Computed values

Crystal; Symmetry; Theory; Perceptual lightness L*; a* (CIELAB colour); CIELAB b*; CIELAB chroma C*
Sn3Te2Se; Immm; r2SCAN+rVV10; 88; 0.00; 2; 2
In8Mg5Zn; I-4, #82; DFT (r2SCAN); 93; 0.00; -1; 1
Al8Mn4Sc; I4/mmm, #139; DFT (r2SCAN); 79; 0.00; 3; 3
Ir3Nb2Ti; Cmmm, #65; DFT (r2SCAN); 80; -1; -4; 4
Rh2SbZr; P63/mmc, #194; DFT (r2SCAN); 70; 3; -9; 10
Cu7Zn3; C2/m; DFT (r2SCAN); 90; 2; 28; 28
yttrium platinum bismuthide; F-43m, #216; r2SCAN+rVV10; 76; 0.00; -3; 3
W6AlGe; Pm-3; DFT (r2SCAN); 80; -2; 1; 3